DFT results

Q: What does r2SCAN + SOC give for Ca<sub>2</sub>GaVO<sub>6</sub> (P2<sub>1</sub>/c, #14)?
A: The valence spin splitting is 0.00 meV, the valence spin splitting coefficient α is 0.00 eV Å, the conduction spin splitting is 0.00 meV and the conduction spin splitting coefficient α is 0.00 eV Å.

Q: What does r2SCAN + SOC give for ordered Mg<sub>0.5</sub>Zn<sub>0.5</sub>O (Pmc2<sub>1</sub>, #26)?
A: The valence spin splitting is 0.00 meV, the valence spin splitting coefficient α is 0.05 eV Å and the conduction spin splitting is 0.00 meV.

Task: estimate the r2SCAN + SOC result for RbInHfF<sub>6</sub> (P-31c, #163).
Answer: valence spin splitting 0.00 meV, valence spin splitting coefficient α 0.00 eV Å, conduction spin splitting 0.00 meV and conduction spin splitting coefficient α 0.00 eV Å

Task: estimate the r2SCAN + SOC result for C<sub>13</sub>H<sub>17</sub>NO<sub>3</sub> (P-1, #2).
Answer: valence spin splitting 0.00 meV, valence spin splitting coefficient α 0.00 eV Å, conduction spin splitting 0.00 meV and conduction spin splitting coefficient α 0.00 eV Å